HSE06 on r2SCAN geometries predicts that an In atom (bonded to 6 O; 3.49 Å from the defect) at an O vacancy (charge +2; the missing O was bonded to 2 In and 2 Zn; nearest metals In at 2.1 Å, In at 2.2 Å, Zn at 2.4 Å, Zn at 2.7 Å and Zn at 3.3 Å) in indium zinc oxide (amorphous, 1 In per 1 Zn) (remark: such values missed their lab check, which had only other elements; a learned potential made the glass) has a quadrupole coupling C_Q of ¹¹⁵In of -157 MHz. HSE06 on r2SCAN geometries gives an In atom (bonded to 5 O; 3.77 Å from the defect) at interstitial H (charge +1; as a hydroxyl; nearest metals In at 2.4 Å, In at 2.6 Å, Ga at 2.8 Å, In at 2.8 Å and In at 3.0 Å) in amorphous In-Ga oxide (In:Ga = 3:1) (remark: such values missed their lab check, which had only other elements; a learned potential made the glass; includes a lasting rearrangement of the glass) a quadrupole coupling C_Q of ¹¹⁵In of 232 MHz. DFT (r2SCAN) predicts that an In atom (neighbours O at 2.08, 2.14, 2.20, 2.28 and 2.30 Å; H at 1.91 Å; nearest metal Zn at 2.99 Å; 1.91 Å from the defect) at interstitial H (charge -1; as H on metal; nearest metals In at 1.9 Å, In at 2.0 Å, Zn at 2.9 Å, In at 3.1 Å and In at 3.1 Å) in amorphous In-Zn oxide (In:Zn = 2:1) (remark: such values missed their lab check, which had only other elements; a learned potential made the glass; usually not the lowest form at this charge) has a quadrupole coupling C_Q of ¹¹⁵In of 221 MHz and a field-gradient asymmetry η of 0.61. r2SCAN with semicore states predicts that an In atom (bonded to 6 O at 2.11 to 2.34 Å) in amorphous In-Ga oxide (In:Ga = 2:1) (defect-free, quenched sample 6) (remark: such values missed their lab check, which had only other elements; a learned potential made the glass) has a quadrupole coupling C_Q of ¹¹⁵In of 144 MHz. LAK on r2SCAN geometries gives an In atom (bonded to 4 O; to 5 O without the defect; 2.28 Å from the defect) at an O vacancy (charge 0; the missing O was bonded to 2 In and 2 Zn; nearest metals Zn at 1.5 Å, In at 1.9 Å, In at 2.3 Å, Zn at 2.3 Å and Zn at 3.5 Å) in amorphous In-Ga-Zn oxide (In:Ga:Zn = 3:1:1) (remark: such values missed their lab check, which had only other elements; a learned potential made the glass; it may ionize in a larger cell) a quadrupole coupling C_Q of ¹¹⁵In of -263 MHz. LAK on r2SCAN geometries gives an In atom (bonded to 5 O at 2.04 to 2.20 Å) in amorphous In-Ga-Zn oxide (In:Ga:Zn = 1:2:1) (defect-free, quenched sample 8) (remark: such values missed their lab check, which had only other elements; a learned potential made the glass) a quadrupole coupling C_Q of ¹¹⁵In of -289 MHz. DFT (r2SCAN) predicts that an In atom (bonded to 5 O; 3.61 Å from the defect) at an O vacancy with one H 2.8 Å away (charge -1; as H on metal; the missing O was bonded to 2 Ga and 2 Zn; the metals nearest to the vacant site are Ga at 1.5 Å, Ga at 1.6 Å, Zn at 2.5 Å, Zn at 2.8 Å and Ga at 3.6 Å) in reduced-density amorphous InGaZnO4 (ρ = 5.24 g cm⁻³) (remark: such values missed their lab check, which had only other elements; a learned potential made the glass; metals trap two of the electrons, and in HSE06 such forms are almost never as stable as charge +1; the sign means little, as η is near 1) has a quadrupole coupling C_Q of ¹¹⁵In of 142 MHz and a field-gradient asymmetry η of 0.98. LAK on r2SCAN geometries gives an In atom (bonded to 5 O and 1 H; to 6 O without the defect; 2.00 Å from the defect) at an O vacancy with one H 2.8 Å away (charge -1; as H on metal; the missing O was bonded to 2 In and 1 Zn; the metals nearest to the vacant site are In at 1.8 Å, Zn at 1.9 Å, In at 2.5 Å, Zn at 2.7 Å and In at 3.6 Å) in indium zinc oxide (amorphous, 5 In per 1 Zn) (remark: such values missed their lab check, which had only other elements; a learned potential made the glass; it may ionize in a larger cell; metals trap two of the electrons, and in HSE06 such forms are almost never as stable as charge +1; the sign means little, as η is near 1) a quadrupole coupling C_Q of ¹¹⁵In of -94 MHz. r2SCAN with semicore states predicts that an In atom (bonded to 6 O at 2.12 to 2.33 Å) in In2O3 with an amorphous structure (quenched structure 7, no defects) (remark: such values missed their lab check, which had only other elements; a learned potential made the glass) has a quadrupole coupling C_Q of ¹¹⁵In of -253 MHz. DFT (r2SCAN) predicts that an In atom (bonded to 5 O; 3.68 Å from the defect) at an O vacancy holding one H (charge -1; as H on metal; the missing O was bonded to 2 In and 1 Ga; nearest metals Ga at 1.6 Å, In at 1.6 Å, In at 2.8 Å, Ga at 3.2 Å and Zn at 3.5 Å) in amorphous multicomponent oxide with In, Ga and Zn cations in a mole ratio of 2:1:2 (remark: such values missed their lab check, which had only other elements; a learned potential made the glass; it may ionize in a larger cell; metals trap two of the electrons, and in HSE06 such forms are almost never as stable as charge +1) has a quadrupole coupling C_Q of ¹¹⁵In of -382 MHz and a field-gradient asymmetry η of 0.15. r2SCAN with semicore states predicts that an In atom (bonded to 6 O at 2.03 to 2.39 Å) in amorphous In-Ga-Zn oxide (In:Ga:Zn = 4:1:1) (defect-free, quenched sample 6) (remark: such values missed their lab check, which had only other elements; a learned potential made the glass) has a quadrupole coupling C_Q of ¹¹⁵In of -384 MHz. DFT (r2SCAN) gives an In atom (bonded to 5 O and 1 H; to 6 O without the defect; 2.33 Å from the defect) at an O vacancy with one H 2.9 Å away (charge -1; as H on metal; the missing O was bonded to 1 In and 3 Zn; the metals nearest to the vacant site are Zn at 1.5 Å, Zn at 1.6 Å, Zn at 1.9 Å, In at 2.7 Å and In at 2.9 Å) in indium zinc oxide (amorphous, 1 In per 2 Zn) (remark: such values missed their lab check, which had only other elements; a learned potential made the glass; metals trap two of the electrons, and in HSE06 such forms are almost never as stable as charge +1) a quadrupole coupling C_Q of ¹¹⁵In of 297 MHz and a field-gradient asymmetry η of 0.77.